First-principles data

| formula | symmetry | case | theory | remark | Seebeck coefficient at 300 K (doping 1e+18 per cm³) [μV/K] | Seebeck coefficient at 300 K (doping 1e+19 per cm³) [μV/K] | Seebeck coefficient at 300 K (doping 1e+20 per cm³) [μV/K] | Seebeck coefficient at 300 K (doping 1e+21 per cm³) [μV/K] |
|---|---|---|---|---|---|---|---|---|
| monoclinic BaAuScSe3 | P2_1/m | hole-type charge carriers | HSE06 + SOC | - | 440 | 248 | 95 | 13 |
| BaPb | Cmcm | electrons | HSE06 + SOC | - | -6 | -6 | -6 | -8 |
| Zr2FePtSb2 | I-42d | holes | r2SCAN + SOC | The undoped crystal's own electrons and holes change the coefficient by 10 μV/K or more up to 10¹⁸ per cm³ at 900 K, and the second set's often at heavier doping and lower temperature too. Those values hang on the gap, and on giving electrons and holes the same relaxation time. HSE06 gives these bands a gap of 1.54 eV | 685 | 487 | 295 | 127 |
| monoclinic TiGeTe6 | C2/m | n-type carriers | HSE06 + SOC | - | -460 | -274 | -141 | -26 |
| rhombohedral cesium metaborate | R-3c | hole-type charge carriers | r2SCAN + SOC | The holes are so heavy that they may hop rather than move in bands, which the calculation assumes | 766 | 568 | 370 | 171 |
| rhombohedral platinum sesquisulfide | R-3m | n-type carriers | HSE06 + SOC | - | 5 | 5 | 5 | 6 |
| triclinic CsS3 | P-1 | n-type carriers | r2SCAN + SOC | - | -605 | -406 | -210 | -44 |
| orthorhombic Ba2CdAs2 | Cmc2_1 | hole-type charge carriers | r2SCAN + SOC | The undoped crystal's own electrons and holes change the coefficient by 10 μV/K or more up to 10¹⁸ per cm³ at 900 K, and the second set's often at heavier doping and lower temperature too. Those values hang on the gap, and on giving electrons and holes the same relaxation time. r2SCAN usually makes a gap too narrow. HSE06 gives these bands a gap of 1.03 eV | 407 | 221 | 93 | 37 |
| tetragonal ordered AlSb0.5P0.5 | P-4m2 | hole-type charge carriers | HSE06 + SOC | - | 351 | 179 | 96 | 52 |
| La2OTe2 | Ibam | holes | HSE06 + SOC | - | 379 | 192 | 63 | 27 |
| CuSnSbSe3 | P21/m | holes | r2SCAN + SOC | The undoped crystal's own electrons and holes change the coefficient by 10 μV/K or more up to 10¹⁹ per cm³ at 600 K and up to 10²⁰ at 900 K, and the second set's often at heavier doping and lower temperature too. Those values, of which some even have their sign reversed, hang on the gap, and on giving electrons and holes the same relaxation time. r2SCAN usually makes a gap too narrow. HSE06 gives these bands a gap of 0.66 eV | 512 | 316 | 134 | 35 |
| monoclinic AuSn2As3 | Cc | n-type carriers | r2SCAN + SOC | The undoped crystal's own electrons and holes change the coefficient by 10 μV/K or more up to 10²⁰ per cm³ at 300 K, up to 10²⁰ at 600 K and up to 10²⁰ at 900 K, and the second set's often at heavier doping and lower temperature too. Those values hang on the overlap, and on giving electrons and holes the same relaxation time. r2SCAN can close a real gap. HSE06 gives these bands no gap | -10 | -11 | -17 | -29 |